amorphous InZnO_x (In/Zn = 2/1), 12 non-hydroxyl O atoms (those within 4 Å of the defect) at interstitial H (charge -1; as a hydroxyl; nearest metals In at 2.4 Å, In at 2.7 Å, In at 2.7 Å, In at 2.8 Å and Zn at 2.8 Å)
functional: DFT-r2SCAN
remark: not checked against measurements; a learned potential made the glass; the structure isn't a minimum in HSE06; it may ionize in a larger cell; metals trap two of the electrons, and in HSE06 such forms are almost never as stable as charge +1; without the cell's charged background, about 0.2 eV higher per unit of positive charge
mean initial-state O 1s binding-energy shift (relative to the same atoms without the defect): -0.10 eV

amorphous multicomponent oxide with In, Ga and Zn cations in a mole ratio of 3:1:2, 17 non-hydroxyl O atoms (those within 4 Å of the defect) at two interstitial H from a split H2 (charge 0; as one H on metal and a hydroxyl; the metals nearest to either H are Zn at 1.6 Å, Zn at 1.9 Å, Ga at 2.3 Å, Zn at 2.5 Å and In at 2.7 Å)
functional: DFT-r2SCAN
remark: not checked against measurements; a learned potential made the glass; includes a lasting rearrangement of the glass
mean initial-state O 1s binding-energy shift (relative to the same atoms without the defect): 0.03 eV

amorphous In-Ga-Zn oxide (In:Ga:Zn = 2:3:1), 14 O atoms (those within 4 Å of the defect) at an O vacancy holding one H (charge +1; as H on metal; the missing O was bonded to 2 In and 2 Ga; nearest metals In at 2.1 Å, Ga at 2.2 Å, Ga at 2.4 Å, In at 2.5 Å and Zn at 2.9 Å)
functional: DFT-r2SCAN
remark: not checked against measurements; a learned potential made the glass; without the cell's charged background, about 0.2 eV higher per unit of positive charge
mean initial-state O 1s binding-energy shift (relative to the same atoms without the defect): 0.01 eV

amorphous multicomponent oxide with In, Ga and Zn cations in a mole ratio of 3:2:1, 10 O atoms (those within 4 Å of the defect) at interstitial H (charge -1; as H on metal; nearest metals Ga at 1.6 Å, Zn at 1.8 Å, Ga at 2.9 Å, Ga at 3.2 Å and In at 3.4 Å)
functional: DFT-r2SCAN
remark: not checked against measurements; a learned potential made the glass; usually not the lowest form at this charge; without the cell's charged background, about 0.2 eV higher per unit of positive charge
mean initial-state O 1s binding-energy shift (relative to the same atoms without the defect): -0.15 eV

amorphous InGaO_x (In/Ga = 1/5), 13 O atoms (those within 4 Å of the defect) at an O vacancy (charge 0; the missing O was bonded to 4 Ga; nearest metals Ga at 1.5 Å, Ga at 2.0 Å, Ga at 2.3 Å, Ga at 2.4 Å and Ga at 3.3 Å)
functional: DFT-r2SCAN
remark: not checked against measurements; a learned potential made the glass
mean initial-state O 1s binding-energy shift (relative to the same atoms without the defect): -0.02 eV

amorphous multicomponent oxide with In, Ga and Zn cations in a mole ratio of 5:1:3, 96 O atoms, defect-free, melt-quenched sample 6
functional: DFT-r2SCAN
remark: not checked against measurements; a learned potential made the glass
mean initial-state O 1s binding-energy shift (of the 4 bonded to 1 In and 3 Zn, relative to the mean of all): -0.20 eV

amorphous InZnO_x (In/Zn = 5/1), 21 O atoms (those within 4 Å of the defect) at an O vacancy with one H 3.7 Å away (charge -1; as H on metal; the missing O was bonded to 3 In; the metals nearest to the vacant site are In at 1.9 Å, In at 2.0 Å, In at 2.4 Å, In at 2.7 Å and Zn at 4.0 Å)
functional: DFT-r2SCAN
remark: not checked against measurements; a learned potential made the glass; the structure isn't a minimum in HSE06; it may ionize in a larger cell; metals trap two of the electrons, and in HSE06 such forms are almost never as stable as charge +1; without the cell's charged background, about 0.2 eV higher per unit of positive charge
mean initial-state O 1s binding-energy shift (relative to the same atoms without the defect): -0.07 eV

a-In2O3, 13 O atoms (those within 4 Å of the defect) at an O vacancy holding one H (charge +1; as H on metal; the missing O was bonded to 3 In; nearest metals In at 2.1 Å, In at 2.2 Å, In at 2.3 Å, In at 3.1 Å and In at 3.2 Å)
functional: DFT-r2SCAN
remark: not checked against measurements; a learned potential made the glass; without the cell's charged background, about 0.2 eV higher per unit of positive charge
mean initial-state O 1s binding-energy shift (relative to the same atoms without the defect): 0.10 eV

amorphous InZnO_x (In/Zn = 1/1), 12 O atoms (those within 4 Å of the defect) at an O vacancy holding one H (charge +1; as H on metal; the missing O was bonded to 2 In and 2 Zn; nearest metals Zn at 1.9 Å, In at 2.1 Å, Zn at 2.6 Å, In at 3.0 Å and In at 3.6 Å)
functional: DFT-r2SCAN
remark: not checked against measurements; a learned potential made the glass; without the cell's charged background, about 0.2 eV higher per unit of positive charge
mean initial-state O 1s binding-energy shift (relative to the same atoms without the defect): -0.01 eV

amorphous In-Ga oxide (In:Ga = 3:1), 11 O atoms (those within 4 Å of the defect) at interstitial H (charge -1; as H on metal; nearest metals Ga at 1.7 Å, In at 2.0 Å, Ga at 2.6 Å, In at 3.6 Å and Ga at 3.7 Å)
functional: DFT-r2SCAN
remark: not checked against measurements; a learned potential made the glass; usually not the lowest form at this charge; without the cell's charged background, about 0.2 eV higher per unit of positive charge
mean initial-state O 1s binding-energy shift (relative to the same atoms without the defect): -0.13 eV

amorphous multicomponent oxide with In, Ga and Zn cations in a mole ratio of 1:2:1, 12 O atoms (those within 4 Å of the defect) at an O vacancy (charge +2; the missing O was bonded to 1 In, 2 Ga and 1 Zn; nearest metals In at 2.2 Å, Ga at 2.3 Å, Ga at 2.3 Å, Zn at 2.4 Å and Ga at 3.2 Å)
functional: DFT-r2SCAN
remark: not checked against measurements; a learned potential made the glass; includes a lasting rearrangement of the glass; without the cell's charged background, about 0.2 eV higher per unit of positive charge
mean initial-state O 1s binding-energy shift (relative to the same atoms without the defect): 0.19 eV

amorphous In-Ga oxide (In:Ga = 1:1), 15 O atoms (those within 4 Å of the defect) at an O vacancy holding one H (charge -1; as H on metal; the missing O was bonded to 3 In and 1 Ga; nearest metals In at 1.6 Å, Ga at 1.7 Å, In at 2.4 Å, In at 2.4 Å and Ga at 3.6 Å)
functional: DFT-r2SCAN
remark: not checked against measurements; a learned potential made the glass; metals trap two of the electrons, and in HSE06 such forms are almost never as stable as charge +1; without the cell's charged background, about 0.2 eV higher per unit of positive charge
mean initial-state O 1s binding-energy shift (relative to the same atoms without the defect): -0.01 eV

low-density a-InGaZnO4 model with ρ = 5.24 g·cm⁻³, 14 O atoms (those within 4 Å of the defect) at an O vacancy with one H 3.7 Å away (charge -1; as H on metal; the missing O was bonded to 1 In and 2 Zn; the metals nearest to the vacant site are In at 1.7 Å, Zn at 1.8 Å, Zn at 1.9 Å, Zn at 2.5 Å and Zn at 3.2 Å)
functional: DFT-r2SCAN
remark: not checked against measurements; a learned potential made the glass; metals trap two of the electrons, and in HSE06 such forms are almost never as stable as charge +1; without the cell's charged background, about 0.2 eV higher per unit of positive charge
mean initial-state O 1s binding-energy shift (relative to the same atoms without the defect): -0.02 eV

amorphous multicomponent oxide with In, Ga and Zn cations in a mole ratio of 3:1:1, 12 O atoms (those within 4 Å of the defect) at an O vacancy (charge +2; the missing O was bonded to 1 In, 1 Ga and 1 Zn; nearest metals In at 2.1 Å, Ga at 2.1 Å, Zn at 2.4 Å, In at 3.2 Å and Ga at 3.3 Å)
functional: DFT-r2SCAN
remark: not checked against measurements; a learned potential made the glass; without the cell's charged background, about 0.2 eV higher per unit of positive charge
mean initial-state O 1s binding-energy shift (relative to the same atoms without the defect): 0.15 eV

amorphous In-Ga-Zn oxide (In:Ga:Zn = 4:1:1), 15 O atoms (those within 4 Å of the defect) at an O vacancy holding one H (charge -1; as H on metal; the missing O was bonded to 4 In; nearest metals In at 1.6 Å, In at 2.0 Å, In at 2.3 Å, In at 2.7 Å and In at 3.8 Å)
functional: DFT-r2SCAN
remark: not checked against measurements; a learned potential made the glass; it may ionize in a larger cell; metals trap two of the electrons, and in HSE06 such forms are almost never as stable as charge +1; without the cell's charged background, about 0.2 eV higher per unit of positive charge
mean initial-state O 1s binding-energy shift (relative to the same atoms without the defect): -0.07 eV